Crystal	Symmetry	System	Theory	Remark	Result
hexagonal VSi$_2$(0001) surface	-	6.4 Å film	GGA-PBEsol	-	density of electronic states g(E) within roughly 0.2 eV on either side of the Fermi level 0.690 states/eV per atom; spin polarization near the Fermi level -0.79 %; highest spin magnetic moment among all atomic sites 1.232 Bohr magnetons
In1 N3 Ti2(10$\bar{1}$0) surface	P$\bar{3}$m1	8.0 Å film	GGA-PBEsol	-	density of electronic states g(E) within roughly 0.2 eV on either side of the Fermi level 0.295 states/eV per atom
TaWSi4	Cmmm	-	GGA-PBE	-	density of electronic states g(E) within roughly 0.2 eV on either side of the Fermi level 0.232 states/eV per atom
Fe1 Ni2 Pd1	I4/mmm	-	GGA-PBEsol	-	density of electronic states g(E) within roughly 0.2 eV on either side of the Fermi level 0.910 states/eV per atom; avg. Fermi velocity v$_F$ 2.711 10⁵ m/s; spin polarization near the Fermi level -63.49 %; highest spin magnetic moment among all atomic sites 2.916 Bohr magnetons
LaNiGa2	Cmmm	(100) surface, 10.7 Å film	DFT-LDA	-	density of electronic states g(E) within roughly 0.2 eV on either side of the Fermi level 0.909 states/eV per atom
ordered PtGe$_{0.5}$Si$_{0.5}$(110) surface	Pmc2$_1$	9.3 Å film	DFT-LDA	-	density of electronic states g(E) within roughly 0.2 eV on either side of the Fermi level 0.280 states/eV per atom
Fe4 Ni1(010) surface	Fmmm	5.9 Å film	GGA-PBEsol	-	density of electronic states g(E) within roughly 0.2 eV on either side of the Fermi level 0.971 states/eV per atom; spin polarization near the Fermi level -38.05 %; highest spin magnetic moment among all atomic sites 2.728 Bohr magnetons
TaWO4	-	(100) film, about 10 Å thick ({110} on the underlying tetragonal axes)	GGA-PBEsol	-	density of electronic states g(E) within roughly 0.2 eV on either side of the Fermi level 0.459 states/eV per atom
Fe1 Pt1(11$\bar{2}$0) surface	R$\bar{3}$m	5.4 Å film	GGA-PBEsol	-	density of electronic states g(E) within roughly 0.2 eV on either side of the Fermi level 0.949 states/eV per atom; spin polarization near the Fermi level -62.38 %; highest spin magnetic moment among all atomic sites 3.065 Bohr magnetons
NaTl	Fd-3m	(001) surface, 9.6 Å film	GGA-PBEsol	doubtful	density of electronic states g(E) within roughly 0.2 eV on either side of the Fermi level 0.736 states/eV per atom
Mo1 P1	P$\bar{6}$m2	-	optB88-vdW	-	density of electronic states g(E) within roughly 0.2 eV on either side of the Fermi level 0.366 states/eV per atom; avg. Fermi velocity v$_F$ 6.475 10⁵ m/s
ordered NbAs$_{0.5}$P$_{0.5}$	Imm2	-	GGA-PBE	doubtful	density of electronic states g(E) within roughly 0.2 eV on either side of the Fermi level 0.174 states/eV per atom; avg. Fermi velocity v$_F$ 3.148 10⁵ m/s
Cu1 O2 Ti1(11$\bar{2}$0) surface	R$\bar{3}$m	5.8 Å film	GGA-PBE	-	density of electronic states g(E) within roughly 0.2 eV on either side of the Fermi level 0.719 states/eV per atom
Fe5 Ni1(100) surface	Cmmm	4.0 Å film	GGA-PBE	-	density of electronic states g(E) within roughly 0.2 eV on either side of the Fermi level 0.899 states/eV per atom; spin polarization near the Fermi level -66.44 %; highest spin magnetic moment among all atomic sites 2.787 Bohr magnetons
Cr1 Si1(001) surface	P2$_1$3	11.4 Å film	r²SCAN	doubtful	density of electronic states g(E) within roughly 0.2 eV on either side of the Fermi level 0.940 states/eV per atom
ordered CdS$_{0.5}$Se$_{0.5}$	R$\bar{3}$m	-	DFT-LDA	doubtful	density of electronic states g(E) within roughly 0.2 eV on either side of the Fermi level 0.153 states/eV per atom
ordered Hf$_{0.5}$Zr$_{0.5}$N	P$\bar{6}$m2	-	GGA-PBE	-	density of electronic states g(E) within roughly 0.2 eV on either side of the Fermi level 0.250 states/eV per atom; avg. Fermi velocity v$_F$ 6.470 10⁵ m/s
zinc-blende TaC(110) surface	-	8.5 Å film	revPBE	-	density of electronic states g(E) within roughly 0.2 eV on either side of the Fermi level 0.310 states/eV per atom
Ge1 Pd1 Y1(110) surface	F$\bar{4}$3m	11.4 Å film	GGA-PBE	doubtful	density of electronic states g(E) within roughly 0.2 eV on either side of the Fermi level 0.606 states/eV per atom
Cd1 Ge1 Se3	R3m	two-dimensional crystal, 1 layer	GGA-PBE	-	density of electronic states g(E) within roughly 0.2 eV on either side of the Fermi level 0.528 states/eV per atom
Cu1 O2 Sr1	Cmcm	-	DFT-LDA	-	density of electronic states g(E) within roughly 0.2 eV on either side of the Fermi level 0.165 states/eV per atom
Cd1 Li3(110) surface	Fm$\bar{3}$m	9.3 Å film	GGA-PBEsol	-	density of electronic states g(E) within roughly 0.2 eV on either side of the Fermi level 0.557 states/eV per atom
Ca2 Ge1 Pd2(100) surface	Fdd2	4.9 Å film	GGA-PBE	-	density of electronic states g(E) within roughly 0.2 eV on either side of the Fermi level 0.845 states/eV per atom
Co2 Pd1(11$\bar{2}$0) surface	P$\bar{3}$m1	6.6 Å film	r²SCAN	-	density of electronic states g(E) within roughly 0.2 eV on either side of the Fermi level 0.825 states/eV per atom; spin polarization near the Fermi level -67.04 %; highest spin magnetic moment among all atomic sites 2.119 Bohr magnetons